one-shot HSE06 on r2SCAN+rVV10 orbitals and geometries gives a free-standing (100) film of 6 cation layers cut from β (C2/m) Ga2O3 (indexed on a 12.2 × 3.0 × 5.8 Å cell, 2×1 cell, bare, doped with 2 Mg for Ga and 1 O vacancy per 35 Å² cell, dopants in the outermost cation layer) (remark: the same calculation in r2SCAN+rVV10 missed its lab check) a dopant segregation energy referenced to the mid-film site, negative when segregation is favored of -0.291 eV per Mg. transition-state theory on r2SCAN+rVV10 gives the reaction Ge-Se + H2S → Ge-SH + H-Se of one molecule with one Ge-Se bond in a-GeSe<sub>2</sub> (single typical site: bond length 2.36 Å, Ge under attack with 4 Se neighbors, departing Se with 2 Ge neighbors and a bond angle of 102°) (remark: not checked against measurements; a learned potential made the glass; may be several orders of magnitude too high; no tunnelling or back reaction) a log10 of the first-order rate constant in s⁻¹ at 25 °C for a molecule adjacent to the bond of 3.7 and a log10(r/s⁻¹) for the per-bond rate r at 25 °C and an equilibrium gas pressure of 1 bar of -12.6. PBE0-D3(BJ)//ωB97X-D3(BJ) predicts that the homogeneous gas reaction in which W(CO)<sub>5</sub> oxidatively adds HBr to afford WHBr(CO)<sub>5</sub> (remark: the same calculation in ωB97M-V missed its lab check on activation energies; part of the path wasn't followed, so the barrier may be higher) has an enthalpy change at 298 K from the separated reactants to the singlet activated complex of step 1 of 2 of -58.8 kJ mol⁻¹. DFT (r2SCAN) predicts that S substituting for P at an undissociated screw dislocation in indium phosphide (InP) in F-43m (Burgers vector 1/2⟨110⟩, line along ⟨110⟩, core structure: glide set, reconstructed with a double period, one defect per 16.7 Å of line) (remark: this method missed its lab check in Si; the core shifts or is rebuilt, so it depends on the defects' spacing) has a defect–dislocation binding energy for q = +1, positive for attraction of 0.36 eV. r2SCAN with HSE06 band edges predicts that interstitial Co in rutile GeO2 in P42/mnm (remark: a lower state may be missing; less sure for a partly filled d or f shell; an unsure finite-size correction; the host's gap may be too narrow) has a (3+/2+) triple donor level above the valence band of 1.72 eV and a (3+/2+) triple donor level below the conduction band of 2.03 eV. DFT (r2SCAN) gives held-flat layered hexagonal GaN with P on the anion site at 4.17% occupancy (fully relaxed Ga<sub>48</sub>P<sub>2</sub>N<sub>46</sub> supercell) (remark: not checked against measurements) a relative energy with respect to the wurtzite phase of 513.6 meV per formula unit. r2SCAN on HSE06 geometries gives a complex of substitutional Ca on the Hf site and substitutional N on the O site in monoclinic hafnium oxide in P2<sub>1</sub>/c (charge -2, spin 1/2, on the O site with 4 Hf at a mean 2.20 Å, about C1 symmetry, nucleus: N with 3 Hf at 2.14 to 2.19 Å and 1 Ca at 2.48 Å, part of the defect and with the most spin) (remark: in a test radical the isotropic part was over 25% off the all-electron value) an isotropic hyperfine parameter A<sub>iso</sub> of ¹⁴N of 42.1 MHz and a dipolar hyperfine coupling T of ¹⁴N (A∥ = A<sub>iso</sub> + 2T) of 37.0 MHz. r2SCAN+rVV10 predicts that a free-standing (111) film of 5 cation layers cut from non-polar orthorhombic (Pbcn) Hf0.5Zr0.5O2 (indexed on a 4.9 × 5.7 × 5.2 Å cell, Hf and Zr in alternate planes, at -1.5% biaxial strain, bare) (remark: not checked against measurements; it may have no barrier to the lower form; only metastable) has an average metal–oxygen bond distance for O bonded to 2 cations at the positively poled surface of 2.01 Å, a mean Bader charge of 2-coordinate oxygen at the positively polarised face of -1.27 e, an average metal–oxygen bond distance for O bonded to 3 cations at the positively poled surface of 2.14 Å, a mean Bader charge of 3-coordinate oxygen at the positively polarised face of -1.34 e, an average metal–oxygen bond distance for O bonded to 4 cations at the positively poled surface of 2.21 Å and a mean Bader charge of 4-coordinate oxygen at the positively polarised face of -1.36 e. LAK on r2SCAN geometries predicts that a Ga atom (bonded to 4 O at 1.82 to 1.87 Å) in amorphous mixed oxide of indium, gallium and zinc in the atomic proportions 1:4:1 (pristine, quenched model 5) (remark: such values missed their lab check; a learned potential made the glass) has a ⁷¹Ga quadrupole coupling constant (C_Q) of 20.6 MHz. rev-vdW-DF2 predicts that the splitting of adsorbed Ta(NH)I<sub>3</sub> into adsorbed TaNI<sub>3</sub> and one hydrogen adatom on the nitrogen-terminated (10-11) plane of epsilon-phase TaN (remark: further bonds break past the saddle) has a ZPE difference between transition state and initial state of -0.14 eV. LC-ωPBE-D3(BJ)/SMD//B3LYP-D4 gives the aqueous cleavage of the Si-O bond of SiF3-OGa(OH)2(H2O) (a cluster model of a silicate of Ga) by OH⁻ (3 further explicit waters, etchant at 1 mol/L, an alternative to the lowest path found, associative path) (remark: this method missed its lab check; the metal has fewer neighbors than in many solids, so may react far more easily than its film; the metal may hold too few waters; forms with a further bridge, which can be much lower, were left out) a ΔG‡(25 °C, largest rise from reactants or any earlier minimum) of 35.6 kJ mol⁻¹. DFT (r2SCAN) predicts that 4H-SiC (P63mc) with Mg on 2.78% of the Si sites (1.3×10²¹ cm⁻³) (periodic array of neutral dopants, site beside 4 C (quasi-cubic), at the undoped r2SCAN lattice, site symmetry 3m) (remark: not checked against measurements; another form is close in energy, and other methods may prefer it) has an average linear lattice strain if the cell were allowed to relax of 0.325 %, a c-axis lattice strain upon cell relaxation of 0.334 %, a fractional change in lattice spacing normal to c if the supercell were relaxed of 0.320 %, a dopant-induced linear strain normalized to dopant density of 2.42 Å³ and a theoretical bandgap variation arising from impurity-induced lattice strain alone of 0.000 eV.